Calculated properties

HSE06 hybrid DFT run on interstitial C close to the interface of a nitrided SiO2 layer on 4H-SiC(11-20), 2.3 Å into the 4H-SiC from interface 2, bonded to 1 C + 1 N + 1 Si at charge +2, bonded to 4 Si at charge -1, Fermi level at the VBM of 4H-SiC, against graphite (remark: one site in one model; the defect moves or rebonds away from this site; not checked against measurements) finished: formation energy (charge +1) = 3.20 eV, formation energy (charge 0) = 4.29 eV